Crystal	Case	Functional	Remark	Binding energy of occupied level 5 counted down from the HOMO, degenerate levels counted once [eV]	Binding energy of occupied level 6 counted down from the HOMO, degenerate levels counted once [eV]
gaseous CHBr	name: bromomethylene	G0W0@ωB97X-D3(BJ)//ωB97X-D3(BJ)	not checked against measurements; a ground state's spin is unsure	20.7	26.3